diamond cubic Si, complex of S on a lattice site and C on a lattice site, charge +1, spin 1/2, about C3v symmetry, nucleus: Si with 4 Si at 2.35 to 2.37 Å, 3.37 Å from the atom with the most spin, mean of 3 alike
functional: r2SCAN on HSE06 geometries
remark: sensitive to the k-mesh; rough, as it's sensitive to the k-mesh; the isotropic part lacks core polarization
isotropic ²⁹Si hyperfine coupling a: -34.7 MHz
axial ²⁹Si hyperfine coupling b (A∥ = a + 2b): -6.18 MHz

β-Si3N4, complex of a N vacancy defect and a substitutional Mg impurity at the Si site, charge -2, spin 1/2, on the N site with 3 Si at a mean 1.73 Å, about Cs symmetry, nucleus: Si with 3 N at 1.78 Å, with the most spin
functional: DFT-HSE06
remark: the isotropic part lacks core polarization
isotropic ²⁹Si hyperfine coupling a: -844 MHz
axial ²⁹Si hyperfine coupling b (A∥ = a + 2b): -33.0 MHz

4H-SiC in #186, substitutional Cr impurity at the Si site, 4H polytype, charge +1, spin 1/2, on the hexagonal site of Si, about C1 symmetry, nucleus: Si with 4 C at 1.87 to 1.91 Å, 3.11 Å from the atom with the most spin
functional: DFT-HSE06
remark: the isotropic part lacks core polarization
isotropic ²⁹Si hyperfine coupling a: -25.4 MHz
axial ²⁹Si hyperfine coupling b (A∥ = a + 2b): -2.22 MHz

low quartz (SiO2), substitutional Os impurity at the Si site, charge +1, spin 1/2, about C2 symmetry, nucleus: Si with 4 O at 1.60 to 1.62 Å, 5.56 Å from the atom with the most spin, mean of 2 alike
functional: r2SCAN on HSE06 geometries
remark: the isotropic part lacks core polarization
isotropic ²⁹Si hyperfine coupling a: -0.37 MHz
axial ²⁹Si hyperfine coupling b (A∥ = a + 2b): -0.12 MHz